First-principles data

Calculations on a Ga-site vacancy neighboring a H interstitial defect in GaN (charge +1, spin 3/2, about Cs symmetry, nucleus: Ga with 4 N at 1.93 to 1.95 Å, 1.94 Å from the atom with the most spin) with PBEsol on HSE06 geometries (remark: a state with opposed spins is lower; the ground state is unsure; the isotropic part lacks core polarization) yield a gallium-69 contact hyperfine constant of -28.0 MHz and a dipolar hyperfine coupling T(⁶⁹Ga) (A∥ = A_iso + 2T) of -0.48 MHz.